Calculated properties

## AgAsBr5Ca2Y in R-3m
r2SCAN+rVV10 results
modulus of elasticity in shear: 12 GPa
Young's modulus E: 31 GPa

## CuGa3O6 in Cm
r2SCAN+U results
ρ_calc: 5.87 g cm⁻³
E_hull (compound itself excluded from the hull): 61 meV/atom